the F_O defect in a-In-Ga-Zn-O with a cation ratio of In:Ga:Zn = 1:2:1 was studied in HSE06 (relaxed in HSE06) (remark: a learned potential made the glass; not checked against measurements; some of its traps are shallow in r2SCAN, and may ionise in a larger cell), where its transition energy E(+1/-1), standard deviation over sites equals 0.23 eV.
Within HSE06, V_O–H complex with a single H in low-density a-InGaZnO4 (density 5.53 g/cm³) (remark: a learned potential made the glass; not checked against measurements; the RPA puts such levels lower in energy; some of its traps are shallow in r2SCAN, and may ionise in a larger cell) is found to have a transition energy E(+1/-1), standard deviation over sites of 0.28 eV and a standard deviation among sites of the charge-state transition level (+1/-1), after any energetically downhill hop in either charge state of 0.25 eV.
interstitial H in amorphous In-Ga-Zn-O with an In:Ga:Zn atomic ratio of 4:2:3 was studied in HISS (remark: a learned potential made the glass; not checked against measurements; some of its traps are shallow in r2SCAN, and may ionise in a larger cell), where its transition energy E(+1/-1), standard deviation over sites equals 0.27 eV and its standard deviation among sites of the charge-state transition level (+1/-1), after any energetically downhill hop in either charge state equals 0.24 eV.
nitrogen substituting for oxygen in amorphous indium gallium oxide with In:Ga = 3:1 was studied in HISS (remark: a learned potential made the glass; not checked against measurements, and a related check on crystals missed; a single hole may be bound too weakly), where its transition energy E(+1/0), standard deviation over sites equals 0.39 eV, its transition energy E(0/-1), standard deviation over sites equals 0.47 eV, its SD over sites of the (+1/0) CTL above the VBM equals 0.41 eV and its SD over sites of the (0/-1) CTL above the VBM equals 0.48 eV.
a V_O+2H complex in a-InZnO (In:Zn = 1:5) was studied in r2SCAN (remark: a learned potential made the glass; not checked against measurements; the RPA puts such levels lower in energy), where its transition energy E(+2/0), standard deviation over sites equals 0.14 eV and its standard deviation among sites of the charge-state transition level (+2/0), after any energetically downhill hop in either charge state equals 0.12 eV.
Within DD-PBE0, interstitial H in amorphous In-Ga-Zn-O with an In:Ga:Zn atomic ratio of 1:3:6 (remark: a learned potential made the glass; not checked against measurements) is found to have an intersite standard deviation of the (+1/-1) level position (hydride centres only in the -1 state) of 0.20 eV.
Within r2SCAN, the F_O defect in a-In-Ga-Zn-O with a cation ratio of In:Ga:Zn = 2:1:1 (remark: a learned potential made the glass; not checked against measurements; some sites trap no further electrons; some of its traps are shallow in r2SCAN, and may ionise in a larger cell) is found to have a transition energy E(+1/-1), standard deviation over sites of 0.36 eV.
Within HISS, interstitial H in amorphous In-Ga-Zn oxide (In:Ga:Zn = 4:1:1) (remark: a learned potential made the glass; not checked against measurements) is found to have an intersite standard deviation of the (+1/-1) level position (hydride centres only in the -1 state) of 0.15 eV.
Within r2SCAN, an O vacancy holding one H in amorphous In-Ga-Zn oxide (In:Ga:Zn = 3:2:1) (remark: a learned potential made the glass; not checked against measurements; the RPA puts such levels lower in energy; leaves out sites that trap nothing; some of its traps are shallow in r2SCAN, and may ionise in a larger cell) is found to have a transition energy E(+1/-1), standard deviation over sites of 0.17 eV and a standard deviation among sites of the charge-state transition level (+1/-1), after any energetically downhill hop in either charge state of 0.14 eV.
Within DD-PBE0, the N_O defect in a-In-Ga-Zn-O with a cation ratio of In:Ga:Zn = 1:3:2 (remark: a learned potential made the glass; not checked against measurements, and a related check on crystals missed; a single hole may be bound too weakly) is found to have a transition energy E(+1/0), standard deviation over sites of 0.47 eV, a transition energy E(0/-1), standard deviation over sites of 0.32 eV, a SD over sites of the (+1/0) CTL above the VBM of 0.45 eV and a SD over sites of the (0/-1) CTL above the VBM of 0.34 eV.
Cl on O's site in amorphous In-Ga-Zn oxide (In:Ga:Zn = 10:1:1) was studied in HSE06 (relaxed in HSE06) (remark: a learned potential made the glass; not checked against measurements; some sites trap no further electrons; some of its traps are shallow in r2SCAN, and may ionise in a larger cell), where its transition energy E(+1/-1), standard deviation over sites equals 0.45 eV.
Within HSE06 (relaxed in HSE06), single hydrogen atom at an oxygen vacancy site in amorphous In-Ga-Zn oxide, cation ratio In:Ga:Zn = 5:1:6 (remark: a learned potential made the glass; not checked against measurements; the RPA puts such levels lower in energy; leaves out sites that trap nothing; some of its traps are shallow in r2SCAN, and may ionise in a larger cell) is found to have a transition energy E(+1/-1), standard deviation over sites of 0.32 eV and a standard deviation among sites of the charge-state transition level (+1/-1), after any energetically downhill hop in either charge state of 0.31 eV.
the Cl_O defect in a-In-Ga-Zn-O with a cation ratio of In:Ga:Zn = 3:1:1 was studied in HSE06 (remark: a learned potential made the glass; not checked against measurements; some sites trap no further electrons; some of its traps are shallow in r2SCAN, and may ionise in a larger cell), where its transition energy E(+1/-1), standard deviation over sites equals 0.36 eV.
Within r2SCAN, interstitial H in amorphous In2O3 (remark: a learned potential made the glass; not checked against measurements; the RPA puts such levels lower in energy) is found to have an intersite standard deviation of the (+1/-1) level position (hydride centres only in the -1 state) of 0.17 eV.
interstitial H in non-crystalline In-Zn oxide of metal ratio In:Zn = 1:3 was studied in DD-PBE0 (remark: a learned potential made the glass; not checked against measurements; some of its traps are shallow in r2SCAN, and may ionise in a larger cell), where its transition energy E(+1/-1), standard deviation over sites equals 0.21 eV, its standard deviation among sites of the charge-state transition level (+1/-1), after any energetically downhill hop in either charge state equals 0.21 eV and its intersite standard deviation of the (+1/-1) level position (hydride centres only in the -1 state) equals 0.16 eV.
Within HSE06, F on O's site in amorphous In-Ga-Zn oxide (In:Ga:Zn = 1:1:4) (remark: a learned potential made the glass; not checked against measurements; some of its traps are shallow in r2SCAN, and may ionise in a larger cell) is found to have a transition energy E(+1/-1), standard deviation over sites of 0.27 eV.